DFT results

formula & space group & system & method & result \\
\hline
titanium sesquioxide (Ti$_2$O$_3$) & #71 & gap: own, wavelength: 390, thickness: 30 & r²SCAN+U with independent particles and r²SCAN+U's gap, at long wavelengths & long-wave refractive index by independent particles 2.31; long-wave birefringence by independent particles 0.063 \\
Se$_2$TeZn$_3$ & #9 & - & perturbation theory (r²SCAN) & electronic permittivity, as AMSET was given it 6.9 \\